Computed values

[r²SCAN+SOC] C8 Hf3 Ta3 W2 (No. 10): DOS near EF (about ±0.4 eV) = 0.286 states/eV per atom
[r²SCAN+SOC] Al4 Ir1 Pt3 Y2 (No. 115): DOS near EF (about ±0.4 eV) = 0.491 states/eV per atom
[MGGAC] Au3 In5 Sn1 (No. 156), neutral antisite gold on the indium sublattice (Au_{In}) (site 1 of 5), 36 atoms per supercell: DOS near EF (about ±0.4 eV) = 0.346 states/eV per atom
[rVV10] Nb3 S4 (No. 164), niobium-site molybdenum (Mo_{Nb}) (site 1 of 2), 1/12 substitution: DOS near EF (about ±0.4 eV) = 0.369 states/eV per atom
[r2SCAN] C1 In1 Zr2 (No. 166), indium-site tin (Sn_{In}), 1/7 substitution: DOS near EF (about ±0.4 eV) = 0.281 states/eV per atom
[r²SCAN+SOC] La2 P2 Pd1 Pt1 (No. 187), phosphorus-site arsenic (As_{P}) (next to 3 Pd), 1/8 substitution: DOS near EF (about ±0.4 eV) = 0.331 states/eV per atom
[MS2] C1 N1 Ti1 Zr1 (No. 160), neutral titanium vacancy (V_{Ti}), 28 atoms per supercell: DOS near EF (about ±0.4 eV) = 0.197 states/eV per atom
[MS0] Ru7 Ti5 (No. 164): DOS near EF (about ±0.4 eV) = 1.026 states/eV per atom